Simulation summary

Within DFT (PBEsol), NbCu2(1 0 0) (space group I4/mmm) (thickness t = 5.4 Å) is found to have a surface energy of 2.45 J/m2.